Simulation summary

Si-doped polar orthorhombic HfO2 (Pca2₁) with Si on 6.25% of cation sites, (111) film, εxx = εyy = -2%, single SQS cell (Hf30Si2O64) by r2SCAN+rVV10 → mean net Bader charge of Si 3.31 e, mean net Bader charge of Hf 2.72 e, mean net Bader charge of O -1.38 e
monoclinic (P21/c) ZrO2 with Si on 6.25% of the cation sites, clamped to the polar phase's (001) plane at +1% biaxial strain, in its own lowest orientation, one quasi-random Zr30Si2O64 cell by r2SCAN+rVV10 → mean net Bader charge of Si 3.29 e, mean net Bader charge of Zr 2.68 e, mean net Bader charge of O -1.36 e